First-principles data

crystal  space group  theory  result
tetragonal Ba2Mg4Sn3Bi  P-4m2  DFT (r2SCAN)  plasma frequency 4.08 eV; rms Fermi velocity 10.5 ×10⁵ m/s; resistivity times mean free path 36.5 ×10⁻¹⁶ Ω m²; lowest plasma frequency 0.34 eV; highest plasma frequency 4.99 eV; resistivity times mean free path along best axis 24.4 ×10⁻¹⁶ Ω m²
orthorhombic ScRhAl  Imma  DFT (r2SCAN)  plasma frequency 4.43 eV; rms Fermi velocity 4.43 ×10⁵ m/s; resistivity times mean free path 12.1 ×10⁻¹⁶ Ω m²; lowest plasma frequency 3.47 eV; highest plasma frequency 5.12 eV; resistivity times mean free path along best axis 9.49 ×10⁻¹⁶ Ω m²
hexagonal BaPd3Si2  P6/mmm  DFT (r2SCAN)  plasma frequency 4.19 eV; rms Fermi velocity 4.66 ×10⁵ m/s; resistivity times mean free path 14.8 ×10⁻¹⁶ Ω m²; lowest plasma frequency 3.84 eV; highest plasma frequency 4.81 eV; resistivity times mean free path along best axis 14.2 ×10⁻¹⁶ Ω m²
FeRuSi2  P4/mmm  DFT (r2SCAN)  plasma frequency 4.27 eV; rms Fermi velocity 6.83 ×10⁵ m/s; resistivity times mean free path 20.2 ×10⁻¹⁶ Ω m²; lowest plasma frequency 4.17 eV; highest plasma frequency 4.32 eV; resistivity times mean free path along best axis 19.6 ×10⁻¹⁶ Ω m²
tetragonal V2Ni9Pd  P4/mmm  DFT (r2SCAN)  plasma frequency 2.41 eV; rms Fermi velocity 2.22 ×10⁵ m/s; resistivity times mean free path 21.0 ×10⁻¹⁶ Ω m²; lowest plasma frequency 1.63 eV; highest plasma frequency 2.72 eV; resistivity times mean free path along best axis 16.6 ×10⁻¹⁶ Ω m²
tetragonal Fe4Pd5Cu  P4/mmm  DFT (r2SCAN)  plasma frequency 6.38 eV; rms Fermi velocity 5.76 ×10⁵ m/s; resistivity times mean free path 8.66 ×10⁻¹⁶ Ω m²; lowest plasma frequency 6.12 eV; highest plasma frequency 6.50 eV; resistivity times mean free path along best axis 7.44 ×10⁻¹⁶ Ω m²
tetragonal Ag4GaTe5  I4/m  r²SCAN+rVV10  plasma frequency 4.50 eV; rms Fermi velocity 6.26 ×10⁵ m/s; resistivity times mean free path 15.9 ×10⁻¹⁶ Ω m²; lowest plasma frequency 4.28 eV; highest plasma frequency 4.92 eV; resistivity times mean free path along best axis 13.9 ×10⁻¹⁶ Ω m²
hexagonal GdMgIn  P-62m  DFT (r2SCAN)  plasma frequency 1.24 eV; rms Fermi velocity 3.30 ×10⁵ m/s; resistivity times mean free path 111 ×10⁻¹⁶ Ω m²; lowest plasma frequency 0.90 eV; highest plasma frequency 1.73 eV; resistivity times mean free path along best axis 60.9 ×10⁻¹⁶ Ω m²
tetragonal Ti2NiGa  P4/mmm  DFT (r2SCAN)  plasma frequency 3.82 eV; rms Fermi velocity 3.94 ×10⁵ m/s; resistivity times mean free path 14.3 ×10⁻¹⁶ Ω m²; lowest plasma frequency 2.63 eV; highest plasma frequency 4.29 eV; resistivity times mean free path along best axis 10.9 ×10⁻¹⁶ Ω m²
orthorhombic CoNi14Al  Amm2  DFT (r2SCAN)  plasma frequency 5.09 eV; rms Fermi velocity 3.12 ×10⁵ m/s; resistivity times mean free path 8.35 ×10⁻¹⁶ Ω m²; lowest plasma frequency 4.65 eV; highest plasma frequency 5.30 eV; resistivity times mean free path along best axis 7.21 ×10⁻¹⁶ Ω m²
tetragonal Sr3BO5  I4/mcm  DFT (r2SCAN)  plasma frequency 1.37 eV; rms Fermi velocity 1.45 ×10⁵ m/s; resistivity times mean free path 42.2 ×10⁻¹⁶ Ω m²; lowest plasma frequency 0.98 eV; highest plasma frequency 1.52 eV; resistivity times mean free path along best axis 36.1 ×10⁻¹⁶ Ω m²
YSc3Fe  Pm-3m  DFT (r2SCAN)  plasma frequency 3.34 eV; rms Fermi velocity 3.19 ×10⁵ m/s; resistivity times mean free path 14.7 ×10⁻¹⁶ Ω m²; spin polarisation of current 12 %